{"formula": "amorphous Ga-Zn oxide (Ga:Zn = 2:1)", "case": "Zn atom (bonded to 4 O; 3.30 Å from the defect) at an O vacancy holding two H (charge 0; as two H on metals; the missing O was bonded to 2 Ga and 1 Zn; nearest metals Ga at 2.0 Å, Zn at 2.0 Å, Ga at 2.3 Å, Ga at 3.2 Å and Ga at 3.2 Å)", "xc": "LAK on r2SCAN geometries", "remark": "such values missed their lab check; a learned potential made the glass", "⁶⁷Zn NMR quadrupolar coupling parameter C_Q [MHz]": -21.1}
{"formula": "amorphous mixed oxide of indium, gallium and zinc in the atomic proportions 1:3:6", "case": "Zn atom (bonded to 4 O; 3.76 Å from the defect) at an O vacancy (charge +2; the missing O was bonded to 1 Ga and 3 Zn; nearest metals Zn at 2.0 Å, Zn at 2.1 Å, Zn at 2.1 Å, Ga at 2.5 Å and Zn at 3.2 Å)", "xc": "DFT-r2SCAN", "remark": "such values missed their lab check; a learned potential made the glass", "⁶⁷Zn NMR quadrupolar coupling parameter C_Q [MHz]": -19.5, "electric-field-gradient (EFG) asymmetry η": 0.56}
{"formula": "amorphous mixed oxide of indium, gallium and zinc in the atomic proportions 3:1:1", "case": "Zn atom (bonded to 4 O at 1.91 to 2.07 Å), no defects, quench #8", "xc": "HSE06 on r2SCAN geometries", "remark": "such values missed their lab check; a learned potential made the glass", "⁶⁷Zn NMR quadrupolar coupling parameter C_Q [MHz]": -24.8}
{"formula": "amorphous mixed oxide of indium, gallium and zinc in the atomic proportions 2:1:3", "case": "Zn atom (bonded to 4 O; 3.79 Å from the defect) at an O vacancy (charge 0; the missing O was bonded to 1 In, 1 Ga and 2 Zn; nearest metals Zn at 1.6 Å, Zn at 1.6 Å, In at 2.0 Å, Ga at 2.3 Å and Zn at 3.3 Å)", "xc": "DFT-r2SCAN", "remark": "such values missed their lab check; a learned potential made the glass", "⁶⁷Zn NMR quadrupolar coupling parameter C_Q [MHz]": 19.1, "electric-field-gradient (EFG) asymmetry η": 0.89}
{"formula": "amorphous Ga-Zn oxide (Ga:Zn = 1:2)", "case": "Zn atom (bonded to 4 O at 1.90 to 2.10 Å), defect-free, quenched sample 7", "xc": "DFT-r2SCAN", "remark": "such values missed their lab check; a learned potential made the glass; the sign means little, as η is near 1", "⁶⁷Zn NMR quadrupolar coupling parameter C_Q [MHz]": 19.1, "electric-field-gradient (EFG) asymmetry η": 1}
{"formula": "amorphous In-Zn oxide (In:Zn = 1:5)", "case": "Zn atom (bonded to 4 O; 3.77 Å from the defect) at an O vacancy (charge +2; the missing O was bonded to 2 In and 2 Zn; nearest metals In at 2.4 Å, In at 2.5 Å, Zn at 2.6 Å, Zn at 2.6 Å and Zn at 3.4 Å)", "xc": "LAK on r2SCAN geometries", "remark": "such values missed their lab check; a learned potential made the glass", "⁶⁷Zn NMR quadrupolar coupling parameter C_Q [MHz]": 15.9}
{"formula": "amorphous In-Zn oxide (In:Zn = 1:2)", "case": "Zn atom (bonded to 4 O; 3.46 Å from the defect) at an O vacancy (charge +2; the missing O was bonded to 4 Zn; nearest metals Zn at 2.0 Å, Zn at 2.1 Å, Zn at 2.3 Å, Zn at 2.5 Å and Zn at 3.5 Å)", "xc": "HSE06 on r2SCAN geometries", "remark": "such values missed their lab check; a learned potential made the glass; includes a lasting rearrangement of the glass", "⁶⁷Zn NMR quadrupolar coupling parameter C_Q [MHz]": -24.4}
{"formula": "amorphous gallium-zinc oxide (1:5 Ga:Zn)", "case": "Zn atom (bonded to 4 O; 3.12 Å from the defect) at an O vacancy holding one H (charge +1; as H on metal; the missing O was bonded to 1 Ga and 2 Zn; nearest metals Zn at 1.7 Å, Zn at 1.9 Å, Ga at 2.4 Å, Zn at 2.8 Å and Zn at 2.8 Å)", "xc": "HSE06 on r2SCAN geometries", "remark": "such values missed their lab check; a learned potential made the glass", "⁶⁷Zn NMR quadrupolar coupling parameter C_Q [MHz]": 28.6}
{"formula": "amorphous indium-zinc oxide (1:3 In:Zn)", "case": "Zn atom (bonded to 4 O; 3.52 Å from the defect) (the lower in coupling of 2 such) at interstitial H (charge -1; as a hydroxyl; nearest metals Zn at 2.2 Å, Zn at 2.4 Å, Zn at 2.5 Å, Zn at 2.5 Å and Zn at 2.6 Å)", "xc": "LAK on r2SCAN geometries", "remark": "such values missed their lab check; a learned potential made the glass; it may ionize in a larger cell; metals trap two of the electrons, and in HSE06 such forms are almost never as stable as charge +1", "⁶⁷Zn NMR quadrupolar coupling parameter C_Q [MHz]": -26.2}
{"formula": "amorphous indium-zinc oxide (2:1 In:Zn)", "case": "Zn atom (bonded to 4 O; 2.87 Å from the defect) at interstitial H (charge -1; as a hydroxyl; nearest metals Zn at 2.4 Å, In at 2.5 Å, Zn at 2.8 Å, Zn at 2.8 Å and Zn at 2.9 Å)", "xc": "HSE06 on r2SCAN geometries", "remark": "such values missed their lab check; a learned potential made the glass; it may ionize in a larger cell; metals trap two of the electrons, and in HSE06 such forms are almost never as stable as charge +1; includes a lasting rearrangement of the glass", "⁶⁷Zn NMR quadrupolar coupling parameter C_Q [MHz]": 11.5}
{"formula": "amorphous mixed oxide of indium, gallium and zinc in the atomic proportions 5:1:6", "case": "Zn atom (bonded to 4 O at 1.88 to 2.03 Å), no defects, quench #7", "xc": "HSE06 on r2SCAN geometries", "remark": "such values missed their lab check; a learned potential made the glass; the sign means little, as η is near 1", "⁶⁷Zn NMR quadrupolar coupling parameter C_Q [MHz]": 14.3}
{"formula": "amorphous In-Zn oxide (In:Zn = 5:1)", "case": "Zn atom (bonded to 5 O; 3.54 Å from the defect) at interstitial H (charge -1; as H on metal; nearest metals In at 1.9 Å, In at 1.9 Å, In at 3.2 Å, In at 3.2 Å and In at 3.5 Å)", "xc": "DFT-r2SCAN", "remark": "such values missed their lab check; a learned potential made the glass; usually not the lowest form at this charge; includes a lasting rearrangement of the glass", "⁶⁷Zn NMR quadrupolar coupling parameter C_Q [MHz]": -24.7, "electric-field-gradient (EFG) asymmetry η": 0.68}
{"formula": "amorphous mixed oxide of indium, gallium and zinc in the atomic proportions 3:1:2", "case": "Zn atom (bonded to 4 O; 3.31 Å from the defect) at interstitial H (charge -1; as H on metal; nearest metals In at 1.9 Å, In at 2.0 Å, Zn at 2.3 Å, Zn at 2.8 Å and In at 3.2 Å)", "xc": "DFT-r2SCAN", "remark": "such values missed their lab check; a learned potential made the glass; usually not the lowest form at this charge", "⁶⁷Zn NMR quadrupolar coupling parameter C_Q [MHz]": 10.9, "electric-field-gradient (EFG) asymmetry η": 0.72}
{"formula": "amorphous In-Ga-Zn oxide (In:Ga:Zn = 2:3:1)", "case": "Zn atom (bonded to 4 O; 2.68 Å from the defect) at an O vacancy (charge 0; the missing O was bonded to 2 Ga and 1 Zn; nearest metals Ga at 1.6 Å, Ga at 1.7 Å, Zn at 2.7 Å, Ga at 3.4 Å and Zn at 3.5 Å)", "xc": "DFT-r2SCAN", "remark": "such values missed their lab check; a learned potential made the glass; the sign means little, as η is near 1", "⁶⁷Zn NMR quadrupolar coupling parameter C_Q [MHz]": 21.8, "electric-field-gradient (EFG) asymmetry η": 0.97}
{"formula": "amorphous gallium-zinc oxide (1:1 Ga:Zn)", "case": "Zn atom (bonded to 4 O; 3.11 Å from the defect) at interstitial H (charge -1; as H on metal; nearest metals Ga at 1.6 Å, Zn at 2.2 Å, Ga at 2.5 Å, Zn at 2.9 Å and Zn at 3.0 Å)", "xc": "LAK on r2SCAN geometries", "remark": "such values missed their lab check; a learned potential made the glass; usually not the lowest form at this charge", "⁶⁷Zn NMR quadrupolar coupling parameter C_Q [MHz]": 18.6}
{"formula": "a-InGaZnO4 (low density, 5.53 g/cc)", "case": "Zn atom (neighbours O at 1.91, 1.99 and 2.06 Å; H at 1.63 Å; nearest metal Zn at 2.71 Å; 1.63 Å from the defect) at an O vacancy holding one H (charge -1; as H on metal; the missing O was bonded to 3 In and 1 Zn; nearest metals Zn at 2.1 Å, In at 2.3 Å, In at 2.5 Å, In at 2.5 Å and In at 2.8 Å)", "xc": "LAK on r2SCAN geometries", "remark": "such values missed their lab check; a learned potential made the glass; it may ionize in a larger cell; metals trap two of the electrons, and in HSE06 such forms are almost never as stable as charge +1", "⁶⁷Zn NMR quadrupolar coupling parameter C_Q [MHz]": -21.9, "electric-field-gradient (EFG) asymmetry η": 0.84}
{"formula": "amorphous In-Zn oxide (In:Zn = 1:1)", "case": "Zn atom (bonded to 5 O; 3.51 Å from the defect) at interstitial H (charge -1; as a hydroxyl; nearest metals Zn at 2.5 Å, Zn at 2.7 Å, In at 2.8 Å, In at 2.8 Å and In at 3.0 Å)", "xc": "DFT-r2SCAN", "remark": "such values missed their lab check; a learned potential made the glass; it may ionize in a larger cell; metals trap two of the electrons, and in HSE06 such forms are almost never as stable as charge +1", "⁶⁷Zn NMR quadrupolar coupling parameter C_Q [MHz]": 21.7, "electric-field-gradient (EFG) asymmetry η": 0.64}
{"formula": "amorphous In-Ga-Zn oxide (In:Ga:Zn = 2:1:2)", "case": "Zn atom (bonded to 4 O; to 5 O without the defect; 2.03 Å from the defect) at an O vacancy (charge +2; the missing O was bonded to 2 In, 1 Ga and 1 Zn; nearest metals Zn at 2.0 Å, Ga at 2.5 Å, In at 2.6 Å, In at 2.7 Å and Ga at 2.8 Å)", "xc": "HSE06 on r2SCAN geometries", "remark": "such values missed their lab check; a learned potential made the glass; the sign means little, as η is near 1", "⁶⁷Zn NMR quadrupolar coupling parameter C_Q [MHz]": 22.0}
{"formula": "amorphous mixed oxide of indium, gallium and zinc in the atomic proportions 1:1:2", "case": "Zn atom (bonded to 4 O at 1.94 to 1.98 Å), no defects, quench #7", "xc": "HSE06 on r2SCAN geometries", "remark": "such values missed their lab check; a learned potential made the glass", "⁶⁷Zn NMR quadrupolar coupling parameter C_Q [MHz]": 7.1}
{"formula": "amorphous In-Ga-Zn oxide (In:Ga:Zn = 1:2:1)", "case": "Zn atom (bonded to 3 O; to 4 O without the defect; 2.33 Å from the defect) at an O vacancy holding one H (charge +1; as H on metal; the missing O was bonded to 1 In, 1 Ga and 1 Zn; nearest metals Ga at 1.8 Å, Zn at 2.3 Å, In at 2.6 Å, Ga at 3.2 Å and Zn at 3.3 Å)", "xc": "HSE06 on r2SCAN geometries", "remark": "such values missed their lab check; a learned potential made the glass", "⁶⁷Zn NMR quadrupolar coupling parameter C_Q [MHz]": 46.2}
{"formula": "amorphous In-Ga-Zn oxide (In:Ga:Zn = 1:3:2)", "case": "Zn atom (bonded to 4 O; 3.98 Å from the defect) at an O vacancy holding one H (charge -1; as H on metal; the missing O was bonded to 2 Ga and 2 Zn; nearest metals Ga at 1.8 Å, Zn at 2.2 Å, Ga at 2.4 Å, Zn at 3.3 Å and Ga at 3.6 Å)", "xc": "LAK on r2SCAN geometries", "remark": "such values missed their lab check; a learned potential made the glass; metals trap two of the electrons, and in HSE06 such forms are almost never as stable as charge +1", "⁶⁷Zn NMR quadrupolar coupling parameter C_Q [MHz]": 24.7}
{"formula": "amorphous mixed oxide of indium, gallium and zinc in the atomic proportions 1:1:4", "case": "Zn atom (bonded to 4 O; 3.98 Å from the defect) at an O vacancy (charge 0; the missing O was bonded to 4 Zn; nearest metals Zn at 1.6 Å, Zn at 1.9 Å, Zn at 1.9 Å, Zn at 3.0 Å and In at 3.6 Å)", "xc": "HSE06 on r2SCAN geometries", "remark": "such values missed their lab check; a learned potential made the glass", "⁶⁷Zn NMR quadrupolar coupling parameter C_Q [MHz]": 22.4}